Simulation summary

Task: estimate the r²SCAN+U fit to orders result for Fe10CoMg4O20 (I41/a, tetragonal) (transition: Curie) (remark: from a doubtful fit).
Answer: Curie-Weiss temperature from energy mapping -41 K